Relaxed structures from a DFT study of interstitial N at the 1/2⟨111⟩ screw dislocation in Nb (Im-3m)

They can include metastable forms and reference structures, such as a clean host or a free molecule. Learned potentials proposed many of the starting structures, and made any amorphous part.

The defect in the dipole's cell (NNb405), relaxed in PBEsol with the first 210 atoms held:
406
Lattice="20.0833 -20.8592 1.4861 20.0833 20.8592 -1.4861 0 0 8.5031" pbc="T T T"
Nb 20.99 17.399 -1.175
Nb 27.617 10.427 -0.593
Nb 15.645 8.146 -0.403
Nb 23.69 12.772 -0.394
Nb 19.711 10.424 -0.332
Nb 19.703 15.042 -0.294
Nb 15.62 3.591 -0.241
Nb 6.013 5.881 -0.106
Nb 19.572 19.676 -0.13
Nb 15.473 -1.025 0.122
Nb 10.142 3.651 0.221
Nb 4.822 -1.022 0.353
Nb 26.31 12.783 0.428
Nb 14.277 5.873 0.534
Nb 11.457 -8.085 0.644
Nb 11.462 -3.385 0.558
Nb 18.362 8.129 0.621
Nb 22.372 10.425 0.586
Nb 18.365 12.718 0.604
Nb 22.359 15.099 0.624
Nb 8.775 1.329 0.714
Nb 36.821 3.387 0.676
Nb 4.669 3.598 0.686
Nb 18.322 17.317 0.713
Nb 7.535 -5.726 0.917
Nb 14.212 1.311 0.86
Nb 8.76 5.883 1.038
Nb 3.562 -3.392 1.203
Nb 7.447 -1.036 1.178
Nb 18.022 -15.104 1.255
Nb 18.009 -10.43 1.293
Nb 14.088 -3.372 1.294
Nb 12.903 8.155 1.34
Nb 14.072 -8.076 1.438
Nb 25.001 10.426 1.438
Nb 14.071 -12.788 1.451
Nb 3.401 1.272 1.47
Nb 12.898 3.611 1.486
Nb 17.011 10.423 1.508
Nb 24.991 15.132 1.475
Nb 17.003 5.857 1.586
Nb 21.045 8.102 1.573
Nb 21.047 12.747 1.558
Nb 10.149 -10.432 1.682
Nb 10.148 -5.739 1.67
Nb 10.145 -1.034 1.655
Nb 20.99 17.399 1.659
Nb 7.389 3.617 1.793
Nb 20.809 -19.681 2.008
Nb 6.207 -3.37 2.03
Nb 31.542 8.079 2.007
Nb 12.847 -1.041 2.131
Nb 20.678 -15.047 2.173
Nb 11.53 5.879 2.225
Nb 27.617 10.427 2.242
Nb 16.691 -12.777 2.273
Nb 16.692 -8.084 2.259
Nb 2.158 -1.094 2.29
Nb 12.761 -5.727 2.421
Nb 38.224 1.089 2.424
Nb 6.077 1.315 2.434
Nb 15.645 8.146 2.431
Nb 23.69 12.772 2.44
Nb 12.764 -10.432 2.472
Nb 19.711 10.424 2.502
Nb 19.703 15.042 2.541
Nb 11.511 1.324 2.578
Nb 15.62 3.591 2.593
Nb 8.84 -8.084 2.707
Nb 6.013 5.881 2.729
Nb 19.572 19.676 2.705
Nb 8.831 -3.384 2.768
Nb 15.473 -1.025 2.956
Nb 19.392 -17.403 3.054
Nb 10.142 3.651 3.055
Nb 15.39 -15.137 3.239
Nb 23.371 -14.994 3.162
Nb 19.334 -12.752 3.156
Nb 15.388 -5.726 3.211
Nb 4.822 -1.022 3.187
Nb 15.38 -10.431 3.275
Nb 26.31 12.783 3.262
Nb 11.462 -3.385 3.392
Nb 14.277 5.873 3.369
Nb 22.372 10.425 3.42
Nb 18.365 12.718 3.439
Nb 11.457 -8.085 3.478
Nb 8.775 1.329 3.548
Nb 36.821 3.387 3.51
Nb 4.669 3.598 3.52
Nb 18.362 8.129 3.456
Nb 22.359 15.099 3.459
Nb 18.322 17.317 3.547
Nb 14.212 1.311 3.694
Nb 7.535 -5.726 3.752
Nb 8.76 5.883 3.872
Nb 22.059 -17.322 4
Nb 3.562 -3.392 4.038
Nb 7.447 -1.036 4.012
Nb 18.022 -15.104 4.089
Nb 18.009 -10.43 4.128
Nb 14.088 -3.372 4.128
Nb 12.903 8.155 4.175
Nb 14.071 -12.788 4.286
Nb 14.072 -8.076 4.272
Nb 3.401 1.272 4.305
Nb 12.898 3.611 4.321
Nb 17.011 10.423 4.342
Nb 25.001 10.426 4.272
Nb 24.991 15.132 4.309
Nb 17.003 5.857 4.421
Nb 21.044 8.102 4.407
Nb 21.047 12.747 4.392
Nb 10.149 -10.432 4.517
Nb 10.148 -5.739 4.504
Nb 10.145 -1.034 4.489
Nb 20.99 17.399 4.494
Nb 7.389 3.617 4.627
Nb 20.809 -19.681 4.843
Nb 31.542 8.079 4.841
Nb 6.207 -3.37 4.864
Nb 20.678 -15.047 5.007
Nb 12.847 -1.041 4.966
Nb 16.691 -12.777 5.107
Nb 16.692 -8.084 5.093
Nb 2.158 -1.094 5.124
Nb 11.53 5.879 5.059
Nb 27.617 10.427 5.076
Nb 12.764 -10.432 5.306
Nb 12.761 -5.727 5.255
Nb 38.224 1.089 5.258
Nb 6.077 1.315 5.268
Nb 15.645 8.146 5.265
Nb 19.711 10.424 5.336
Nb 23.69 12.772 5.275
Nb 11.511 1.324 5.412
Nb 15.62 3.591 5.428
Nb 19.703 15.042 5.375
Nb 8.84 -8.084 5.541
Nb 19.572 19.676 5.539
Nb 8.831 -3.384 5.602
Nb 6.013 5.881 5.563
Nb 15.473 -1.025 5.79
Nb 19.392 -17.404 5.888
Nb 10.142 3.651 5.89
Nb 23.371 -14.994 5.996
Nb 19.334 -12.752 5.99
Nb 15.388 -5.726 6.045
Nb 4.822 -1.022 6.022
Nb 15.39 -15.137 6.073
Nb 15.38 -10.431 6.11
Nb 26.31 12.783 6.096
Nb 11.462 -3.385 6.226
Nb 14.277 5.873 6.203
Nb 11.457 -8.085 6.313
Nb 36.821 3.387 6.344
Nb 18.362 8.129 6.29
Nb 22.372 10.425 6.254
Nb 18.365 12.718 6.273
Nb 22.359 15.099 6.293
Nb 8.775 1.329 6.382
Nb 4.669 3.598 6.355
Nb 18.322 17.317 6.382
Nb 14.212 1.311 6.529
Nb 7.535 -5.726 6.586
Nb 8.76 5.883 6.706
Nb 22.059 -17.322 6.834
Nb 7.447 -1.036 6.847
Nb 18.022 -15.104 6.923
Nb 3.562 -3.392 6.872
Nb 18.009 -10.43 6.962
Nb 14.088 -3.372 6.962
Nb 12.903 8.155 7.009
Nb 14.071 -12.788 7.12
Nb 14.072 -8.075 7.106
Nb 3.401 1.272 7.139
Nb 25.001 10.426 7.107
Nb 24.991 15.132 7.143
Nb 12.898 3.611 7.155
Nb 21.045 8.102 7.242
Nb 17.011 10.423 7.177
Nb 21.047 12.747 7.226
Nb 10.148 -5.739 7.339
Nb 10.145 -1.034 7.324
Nb 17.003 5.857 7.255
Nb 10.149 -10.432 7.351
Nb 7.389 3.617 7.461
Nb 20.809 -19.681 7.677
Nb 6.207 -3.37 7.699
Nb 31.542 8.079 7.675
Nb 20.678 -15.047 7.841
Nb 12.847 -1.041 7.8
Nb 16.691 -12.777 7.942
Nb 16.692 -8.084 7.927
Nb 11.53 5.879 7.894
Nb 2.158 -1.094 7.958
Nb 12.764 -10.432 8.14
Nb 12.761 -5.727 8.089
Nb 38.224 1.089 8.092
Nb 6.077 1.315 8.103
Nb 11.511 1.324 8.247
Nb 8.84 -8.084 8.375
Nb 8.831 -3.384 8.437
Nb 19.392 -17.403 8.723
Nb 23.371 -14.994 8.831
Nb 19.334 -12.752 8.824
Nb 15.39 -15.137 8.907
Nb 15.38 -10.431 8.944
Nb 15.388 -5.726 8.88
Nb 22.059 -17.322 9.669
Nb 11.537 10.412 -0.645
Nb 23.69 8.088 -0.385
Nb 15.657 12.704 -0.422
Nb 19.691 5.813 -0.268
Nb 34.174 3.364 -0.152
Nb 19.556 1.179 -0.07
Nb 30.242 5.73 0.212
Nb 10.149 8.147 0.211
Nb 30.217 1.011 0.258
Nb 27.475 -3.627 0.438
Nb 36.978 -1.275 0.409
Nb 26.315 8.081 0.441
Nb 14.285 10.421 0.455
Nb 26.285 3.409 0.573
Nb 22.351 5.766 0.643
Nb 32.929 1.026 0.701
Nb 26.053 -1.078 0.807
Nb 22.211 1.118 0.847
Nb 18.306 3.534 0.762
Nb 31.651 -5.9 0.852
Nb 18.139 -1.103 1.016
Nb 32.849 5.72 0.96
Nb 22.083 -3.532 1.113
Nb 31.568 -1.35 1.147
Nb 18.026 -5.756 1.223
Nb 35.71 -3.591 1.191
Nb 28.931 8.081 1.236
Nb 22.012 -12.721 1.276
Nb 22.02 -8.12 1.264
Nb 28.926 3.381 1.33
Nb 12.929 12.688 1.332
Nb 26.096 -10.442 1.433
Nb 26.126 -5.917 1.365
Nb 35.556 1.017 1.528
Nb 24.997 5.746 1.493
Nb 17.012 14.995 1.549
Nb 30.256 -8.192 1.692
Nb 30.25 -3.672 1.686
Nb 24.853 1.127 1.749
Nb 20.964 3.466 1.693
Nb 16.888 1.264 1.823
Nb 20.812 -1.187 1.941
Nb 31.553 3.371 1.949
Nb 34.382 -5.88 1.984
Nb 20.69 -5.808 2.142
Nb 24.882 -3.534 2.119
Nb 16.737 -3.395 2.116
N 26.83 -2.46 2.123
Nb 28.754 -1.384 2.123
Nb 20.666 -10.426 2.214
Nb 11.534 10.415 2.19
Nb 24.726 -12.707 2.301
Nb 24.735 -8.155 2.29
Nb 34.293 -1.313 2.276
Nb 27.63 5.735 2.292
Nb 15.659 12.702 2.413
Nb 28.855 -10.458 2.547
Nb 28.909 -5.983 2.495
Nb 23.691 8.087 2.45
Nb 27.529 1.066 2.556
Nb 23.626 3.425 2.576
Nb 19.692 5.812 2.568
Nb 34.174 3.363 2.682
Nb 19.557 1.175 2.764
Nb 32.991 -3.613 2.914
Nb 23.477 -1.235 2.872
Nb 19.409 -3.465 3.005
Nb 30.244 5.73 3.045
Nb 10.149 8.147 3.046
Nb 19.338 -8.105 3.143
Nb 23.391 -5.86 3.135
Nb 30.203 1.015 3.081
Nb 23.361 -10.426 3.208
Nb 36.978 -1.275 3.245
Nb 26.316 8.078 3.276
Nb 14.285 10.421 3.29
Nb 27.47 -12.71 3.394
Nb 27.487 -8.204 3.391
Nb 27.618 -3.837 3.436
Nb 26.295 3.404 3.409
Nb 32.925 1.032 3.536
Nb 22.349 5.768 3.478
Nb 18.307 3.533 3.596
Nb 31.65 -5.912 3.687
Nb 22.217 1.11 3.682
Nb 26.159 -1.311 3.807
Nb 18.143 -1.103 3.849
Nb 32.849 5.72 3.795
Nb 22.104 -3.54 3.93
Nb 35.71 -3.592 4.025
Nb 31.573 -1.339 3.969
Nb 22.013 -12.721 4.111
Nb 22.017 -8.127 4.098
Nb 18.029 -5.758 4.057
Nb 28.93 8.081 4.071
Nb 26.104 -5.963 4.23
Nb 28.924 3.373 4.158
Nb 12.932 12.681 4.168
Nb 26.099 -10.445 4.267
Nb 24.996 5.742 4.329
Nb 35.556 1.016 4.362
Nb 17.01 14.995 4.383
Nb 30.261 -8.204 4.53
Nb 30.288 -3.696 4.55
Nb 20.969 3.465 4.528
Nb 24.872 1.09 4.57
Nb 16.889 1.264 4.658
Nb 34.377 -5.882 4.818
Nb 20.821 -1.192 4.769
Nb 31.552 3.373 4.786
Nb 20.668 -10.424 5.048
Nb 20.693 -5.807 4.973
Nb 24.777 -3.608 4.965
Nb 16.742 -3.394 4.95
Nb 28.865 -1.349 4.974
Nb 11.539 10.412 5.028
Nb 24.726 -12.707 5.136
Nb 24.735 -8.162 5.131
Nb 34.294 -1.314 5.109
Nb 27.631 5.73 5.125
Nb 15.659 12.7 5.247
Nb 23.689 8.089 5.282
Nb 28.86 -10.46 5.382
Nb 28.885 -5.955 5.364
Nb 27.51 1.041 5.38
Nb 23.63 3.418 5.413
Nb 19.691 5.815 5.399
Nb 34.173 3.363 5.516
Nb 19.559 1.177 5.597
Nb 23.493 -1.247 5.696
Nb 32.988 -3.619 5.756
Nb 19.403 -3.465 5.84
Nb 30.214 1.018 5.924
Nb 30.243 5.727 5.88
Nb 10.151 8.146 5.882
Nb 23.364 -10.423 6.046
Nb 19.337 -8.104 5.978
Nb 23.388 -5.856 5.976
Nb 27.497 -3.656 6.127
Nb 36.979 -1.275 6.078
Nb 26.314 8.081 6.11
Nb 14.286 10.42 6.127
Nb 27.471 -12.709 6.23
Nb 27.485 -8.199 6.229
Nb 26.291 3.404 6.235
Nb 22.349 5.77 6.309
Nb 32.931 1.031 6.37
Nb 18.306 3.535 6.429
Nb 31.649 -5.905 6.529
Nb 22.211 1.115 6.51
Nb 26.142 -1.278 6.62
Nb 32.849 5.72 6.629
Nb 18.142 -1.101 6.681
Nb 22.08 -3.537 6.772
Nb 31.579 -1.344 6.806
Nb 22.013 -12.721 6.946
Nb 22.017 -8.125 6.932
Nb 18.026 -5.758 6.892
Nb 35.708 -3.591 6.859
Nb 28.929 8.079 6.905
Nb 26.126 -5.892 7.046
Nb 28.923 3.381 6.989
Nb 12.926 12.69 6.999
Nb 26.1 -10.439 7.104
Nb 35.555 1.017 7.197
Nb 24.992 5.752 7.161
Nb 17.012 14.994 7.218
Nb 30.253 -8.185 7.357
Nb 30.224 -3.678 7.364
Nb 24.865 1.091 7.384
Nb 20.964 3.472 7.36
Nb 16.888 1.264 7.492
Nb 20.807 -1.183 7.604
Nb 31.554 3.372 7.619
Nb 34.378 -5.879 7.655
Nb 20.693 -5.806 7.814
Nb 24.762 -3.58 7.78
Nb 16.739 -3.394 7.785
Nb 28.843 -1.311 7.778
Nb 20.67 -10.422 7.884
Nb 34.294 -1.316 7.942
Nb 24.727 -12.705 7.97
Nb 24.734 -8.143 7.965
Nb 27.627 5.73 7.961
Nb 28.858 -10.452 8.214
Nb 28.89 -5.946 8.181
Nb 27.531 1.107 8.193
Nb 23.619 3.436 8.24
Nb 23.427 -1.227 8.513
Nb 32.981 -3.612 8.589
Nb 19.403 -3.464 8.674
Nb 19.337 -8.103 8.813
Nb 23.398 -5.833 8.821
Nb 23.363 -10.422 8.878
Nb 27.47 -12.707 9.062
Nb 27.484 -8.192 9.058

The defect in the dipole's cell (NNb405), relaxed in PBEsol with the first 210 atoms held:
406
Lattice="20.0833 -20.8592 1.4861 20.0833 20.8592 -1.4861 0 0 8.5031" pbc="T T T"
Nb 20.99 17.399 -1.175
Nb 15.645 8.146 -0.403
Nb 23.69 12.772 -0.394
Nb 19.711 10.424 -0.332
Nb 19.703 15.042 -0.294
Nb 15.62 3.591 -0.241
Nb 6.013 5.881 -0.106
Nb 19.572 19.676 -0.13
Nb 15.473 -1.025 0.122
Nb 10.142 3.651 0.221
Nb 10.147 8.156 0.206
Nb 4.822 -1.022 0.353
Nb 26.31 12.783 0.428
Nb 14.277 5.873 0.534
Nb 14.278 10.423 0.451
Nb 11.457 -8.085 0.644
Nb 11.462 -3.385 0.558
Nb 18.362 8.129 0.621
Nb 22.372 10.425 0.586
Nb 18.365 12.718 0.604
Nb 22.359 15.099 0.624
Nb 8.775 1.329 0.714
Nb 4.669 3.598 0.686
Nb 7.535 -5.726 0.917
Nb 14.212 1.311 0.86
Nb 8.76 5.883 1.038
Nb 18.024 -5.757 1.225
Nb 3.562 -3.392 1.203
Nb 7.447 -1.036 1.178
Nb 18.022 -15.104 1.255
Nb 22.016 -12.722 1.275
Nb 18.009 -10.43 1.293
Nb 14.088 -3.372 1.294
Nb 12.903 8.155 1.34
Nb 14.072 -8.076 1.438
Nb 3.401 1.272 1.47
Nb 12.898 3.611 1.486
Nb 17.011 10.423 1.508
Nb 24.991 15.132 1.475
Nb 17.003 5.857 1.586
Nb 21.047 12.747 1.558
Nb 10.148 -5.739 1.67
Nb 10.145 -1.034 1.655
Nb 20.99 17.399 1.659
Nb 16.892 1.268 1.823
Nb 7.389 3.617 1.793
Nb 20.809 -19.681 2.008
Nb 6.207 -3.37 2.03
Nb 16.736 -3.391 2.119
Nb 12.847 -1.041 2.131
Nb 20.678 -15.047 2.173
Nb 20.67 -10.429 2.211
Nb 11.53 5.879 2.225
Nb 16.691 -12.777 2.273
Nb 24.733 -12.705 2.3
Nb 16.692 -8.084 2.259
Nb 2.158 -1.094 2.29
Nb 12.761 -5.727 2.421
Nb 6.077 1.315 2.434
Nb 15.645 8.146 2.431
Nb 23.69 12.772 2.44
Nb 12.764 -10.432 2.472
Nb 19.711 10.424 2.502
Nb 19.703 15.042 2.541
Nb 11.511 1.324 2.578
Nb 15.62 3.591 2.593
Nb 8.84 -8.084 2.707
Nb 6.013 5.881 2.729
Nb 19.572 19.676 2.705
Nb 8.831 -3.384 2.768
Nb 15.473 -1.025 2.956
Nb 10.147 8.156 3.04
Nb 19.392 -17.403 3.054
Nb 19.336 -8.107 3.14
Nb 10.142 3.651 3.055
Nb 23.371 -14.994 3.162
Nb 19.334 -12.752 3.156
Nb 15.388 -5.726 3.211
Nb 4.822 -1.022 3.187
Nb 15.38 -10.431 3.275
Nb 14.278 10.423 3.285
Nb 26.31 12.783 3.262
Nb 27.473 -12.699 3.39
Nb 11.462 -3.385 3.392
Nb 14.277 5.873 3.369
Nb 22.372 10.425 3.42
Nb 18.365 12.718 3.439
Nb 11.457 -8.085 3.478
Nb 8.775 1.329 3.548
Nb 4.669 3.598 3.52
Nb 18.362 8.129 3.456
Nb 22.359 15.099 3.459
Nb 14.212 1.311 3.694
Nb 7.535 -5.726 3.752
Nb 8.76 5.883 3.872
Nb 22.059 -17.322 4
Nb 3.562 -3.392 4.038
Nb 7.447 -1.036 4.012
Nb 18.022 -15.104 4.089
Nb 22.016 -12.722 4.109
Nb 18.009 -10.43 4.128
Nb 18.024 -5.757 4.059
Nb 14.088 -3.372 4.128
Nb 12.903 8.155 4.175
Nb 14.072 -8.076 4.272
Nb 3.401 1.272 4.305
Nb 12.898 3.611 4.321
Nb 17.011 10.423 4.342
Nb 24.991 15.132 4.309
Nb 17.003 5.857 4.421
Nb 21.047 12.747 4.392
Nb 10.148 -5.739 4.504
Nb 10.145 -1.034 4.489
Nb 20.99 17.399 4.494
Nb 7.389 3.617 4.627
Nb 16.892 1.268 4.657
Nb 20.809 -19.681 4.843
Nb 6.207 -3.37 4.864
Nb 20.678 -15.047 5.007
Nb 20.67 -10.429 5.046
Nb 16.736 -3.391 4.953
Nb 12.847 -1.041 4.966
Nb 16.691 -12.777 5.107
Nb 24.733 -12.705 5.135
Nb 16.692 -8.084 5.093
Nb 2.158 -1.094 5.124
Nb 11.53 5.879 5.059
Nb 12.764 -10.432 5.306
Nb 12.761 -5.727 5.255
Nb 6.077 1.315 5.268
Nb 15.645 8.146 5.265
Nb 19.711 10.424 5.336
Nb 23.69 12.772 5.275
Nb 11.511 1.324 5.412
Nb 15.62 3.591 5.428
Nb 19.703 15.042 5.375
Nb 8.84 -8.084 5.541
Nb 19.572 19.676 5.539
Nb 8.831 -3.384 5.602
Nb 6.013 5.881 5.563
Nb 15.473 -1.025 5.79
Nb 19.392 -17.404 5.888
Nb 10.142 3.651 5.89
Nb 10.147 8.156 5.874
Nb 23.371 -14.994 5.996
Nb 19.334 -12.752 5.99
Nb 19.336 -8.107 5.975
Nb 15.388 -5.726 6.045
Nb 4.822 -1.022 6.022
Nb 15.38 -10.431 6.11
Nb 14.278 10.423 6.12
Nb 26.31 12.783 6.096
Nb 27.473 -12.699 6.225
Nb 11.462 -3.385 6.226
Nb 14.277 5.873 6.203
Nb 11.457 -8.085 6.313
Nb 18.362 8.129 6.29
Nb 22.372 10.425 6.254
Nb 18.365 12.718 6.273
Nb 22.359 15.099 6.293
Nb 8.775 1.329 6.382
Nb 4.669 3.598 6.355
Nb 14.212 1.311 6.529
Nb 7.535 -5.726 6.586
Nb 8.76 5.883 6.706
Nb 22.059 -17.322 6.834
Nb 7.447 -1.036 6.847
Nb 18.022 -15.104 6.923
Nb 22.016 -12.722 6.943
Nb 18.024 -5.757 6.894
Nb 3.562 -3.392 6.872
Nb 18.009 -10.43 6.962
Nb 14.088 -3.372 6.962
Nb 12.903 8.155 7.009
Nb 14.072 -8.075 7.106
Nb 3.401 1.272 7.139
Nb 24.991 15.132 7.143
Nb 12.898 3.611 7.155
Nb 17.011 10.423 7.177
Nb 21.047 12.747 7.226
Nb 10.148 -5.739 7.339
Nb 10.145 -1.034 7.324
Nb 17.003 5.857 7.255
Nb 16.892 1.268 7.491
Nb 7.389 3.617 7.461
Nb 20.809 -19.681 7.677
Nb 6.207 -3.37 7.699
Nb 20.678 -15.047 7.841
Nb 16.736 -3.391 7.787
Nb 12.847 -1.041 7.8
Nb 16.691 -12.777 7.942
Nb 20.67 -10.429 7.88
Nb 16.692 -8.084 7.927
Nb 11.53 5.879 7.894
Nb 24.733 -12.705 7.969
Nb 2.158 -1.094 7.958
Nb 12.764 -10.432 8.14
Nb 12.761 -5.727 8.089
Nb 6.077 1.315 8.103
Nb 11.511 1.324 8.247
Nb 8.84 -8.084 8.375
Nb 8.831 -3.384 8.437
Nb 19.392 -17.403 8.723
Nb 23.371 -14.994 8.831
Nb 19.334 -12.752 8.824
Nb 19.336 -8.107 8.809
Nb 15.38 -10.431 8.944
Nb 15.388 -5.726 8.88
Nb 27.473 -12.699 9.059
Nb 22.059 -17.322 9.669
Nb 11.528 10.419 -0.652
Nb 27.622 10.433 -0.59
Nb 23.684 8.093 -0.385
Nb 15.653 12.698 -0.418
Nb 19.687 5.812 -0.264
Nb 19.565 1.17 -0.071
Nb 34.16 3.359 -0.137
Nb 30.236 5.726 0.232
Nb 27.502 -3.659 0.385
Nb 36.982 -1.274 0.411
Nb 30.061 0.987 0.427
Nb 26.315 8.091 0.442
Nb 26.228 3.446 0.59
Nb 22.333 5.769 0.646
Nb 32.912 1.038 0.703
Nb 36.816 3.385 0.68
Nb 18.325 17.319 0.713
Nb 31.64 -5.91 0.85
Nb 22.227 1.091 0.845
Nb 18.31 3.531 0.764
N 28.188 -0.171 0.894
Nb 26.263 -1.251 0.98
Nb 18.138 -1.097 1.012
Nb 32.844 5.715 0.97
Nb 22.075 -3.531 1.102
Nb 35.725 -3.603 1.198
Nb 31.644 -1.328 1.199
Nb 28.933 8.082 1.242
Nb 22.017 -8.13 1.256
Nb 26.105 -5.875 1.337
Nb 12.913 12.687 1.328
Nb 26.097 -10.429 1.425
Nb 28.888 3.409 1.355
Nb 25.005 10.432 1.437
Nb 14.072 -12.792 1.455
Nb 35.555 1.02 1.536
Nb 24.974 5.753 1.494
Nb 30.293 -3.73 1.64
Nb 21.038 8.108 1.569
Nb 17.018 14.988 1.552
Nb 10.152 -10.433 1.687
Nb 30.235 -8.181 1.676
Nb 24.881 1.065 1.734
Nb 20.968 3.455 1.699
Nb 20.819 -1.189 1.934
Nb 34.387 -5.892 1.991
Nb 31.533 3.368 1.972
Nb 31.548 8.076 2.012
Nb 20.686 -5.81 2.137
Nb 24.783 -3.582 2.109
Nb 11.527 10.42 2.182
Nb 27.623 10.431 2.244
Nb 24.73 -8.147 2.277
Nb 29.017 -1.458 2.293
Nb 34.319 -1.313 2.287
Nb 27.62 5.744 2.299
Nb 38.224 1.091 2.423
Nb 23.684 8.093 2.449
Nb 15.653 12.698 2.417
Nb 28.851 -10.437 2.534
Nb 28.857 -5.913 2.489
Nb 27.56 1.051 2.516
Nb 23.611 3.411 2.582
Nb 19.689 5.811 2.571
Nb 34.169 3.367 2.696
Nb 19.568 1.17 2.763
Nb 33.018 -3.634 2.929
Nb 23.523 -1.267 2.851
Nb 19.399 -3.46 3
Nb 23.381 -5.852 3.119
Nb 30.241 5.724 3.065
Nb 15.387 -15.143 3.243
Nb 23.367 -10.426 3.204
Nb 27.507 -3.661 3.239
Nb 36.984 -1.275 3.246
Nb 30.23 1.044 3.236
Nb 26.314 8.088 3.277
Nb 27.473 -8.17 3.37
Nb 26.251 3.427 3.412
Nb 32.953 1.043 3.541
Nb 36.821 3.389 3.514
Nb 22.338 5.768 3.481
Nb 18.324 17.318 3.547
Nb 18.312 3.531 3.599
Nb 31.64 -5.912 3.685
Nb 22.246 1.083 3.675
Nb 26.197 -1.313 3.825
Nb 18.145 -1.098 3.846
Nb 32.85 5.722 3.806
Nb 22.079 -3.535 3.932
Nb 35.721 -3.604 4.034
Nb 31.641 -1.341 4.046
Nb 22.016 -8.132 4.089
Nb 28.935 8.082 4.076
Nb 26.102 -5.884 4.173
Nb 28.89 3.383 4.177
Nb 12.917 12.684 4.163
Nb 14.073 -12.79 4.289
Nb 26.096 -10.43 4.259
Nb 24.98 5.749 4.331
Nb 25.004 10.434 4.27
Nb 35.563 1.022 4.373
Nb 21.038 8.11 4.402
Nb 17.018 14.987 4.386
Nb 10.154 -10.433 4.521
Nb 30.237 -8.18 4.511
Nb 30.261 -3.684 4.491
Nb 24.903 1.048 4.55
Nb 20.975 3.456 4.533
Nb 34.387 -5.895 4.823
Nb 20.821 -1.191 4.768
Nb 31.543 3.381 4.817
Nb 31.547 8.075 4.848
Nb 24.772 -3.596 4.942
Nb 20.685 -5.811 4.972
Nb 28.9 -1.359 5.022
Nb 11.529 10.419 5.016
Nb 24.729 -8.149 5.113
Nb 34.308 -1.315 5.129
Nb 27.62 5.745 5.125
Nb 27.623 10.433 5.079
Nb 28.855 -5.911 5.319
Nb 27.515 1.055 5.349
Nb 38.223 1.09 5.258
Nb 23.685 8.095 5.28
Nb 15.652 12.698 5.252
Nb 28.851 -10.438 5.368
Nb 23.609 3.414 5.409
Nb 19.689 5.812 5.404
Nb 34.171 3.364 5.532
Nb 19.568 1.171 5.593
Nb 23.499 -1.271 5.69
Nb 33.016 -3.629 5.761
Nb 19.398 -3.461 5.834
Nb 30.235 5.728 5.901
Nb 23.367 -10.426 6.039
Nb 23.376 -5.857 5.953
Nb 30.18 1.025 6.049
Nb 15.388 -15.139 6.08
Nb 27.498 -3.645 6.057
Nb 36.979 -1.275 6.081
Nb 26.312 8.093 6.11
Nb 27.473 -8.173 6.204
Nb 26.245 3.422 6.228
Nb 22.335 5.773 6.313
Nb 32.937 1.032 6.374
Nb 36.816 3.388 6.35
Nb 18.311 3.531 6.432
Nb 18.326 17.318 6.381
Nb 31.639 -5.909 6.511
Nb 22.227 1.091 6.509
Nb 26.16 -1.311 6.64
Nb 32.844 5.716 6.64
Nb 18.142 -1.097 6.68
Nb 22.077 -3.537 6.773
Nb 22.018 -8.129 6.926
Nb 35.724 -3.602 6.868
Nb 31.597 -1.345 6.87
Nb 28.93 8.08 6.912
Nb 26.099 -5.88 7.006
Nb 28.897 3.412 7.001
Nb 12.915 12.682 6.996
Nb 14.072 -12.79 7.126
Nb 26.098 -10.429 7.093
Nb 25.004 10.433 7.105
Nb 35.553 1.018 7.209
Nb 24.967 5.763 7.161
Nb 21.037 8.11 7.237
Nb 17.018 14.988 7.222
Nb 30.236 -8.18 7.344
Nb 30.276 -3.732 7.307
Nb 10.153 -10.433 7.356
Nb 24.824 1.062 7.377
Nb 20.968 3.46 7.367
Nb 20.814 -1.191 7.601
Nb 34.387 -5.891 7.659
Nb 31.525 3.356 7.655
Nb 31.546 8.077 7.683
Nb 20.685 -5.809 7.807
Nb 24.779 -3.569 7.789
Nb 28.865 -1.41 7.816
Nb 24.731 -8.146 7.948
Nb 34.303 -1.315 7.961
Nb 27.609 5.741 7.966
Nb 38.222 1.09 8.092
Nb 27.391 1.203 8.062
Nb 28.852 -10.437 8.202
Nb 28.858 -5.917 8.156
Nb 23.603 3.421 8.251
Nb 23.485 -1.262 8.535
Nb 33.019 -3.628 8.592
Nb 19.396 -3.458 8.669
Nb 23.381 -5.845 8.789
Nb 15.386 -15.141 8.914
Nb 23.367 -10.425 8.873
Nb 27.473 -8.171 9.038
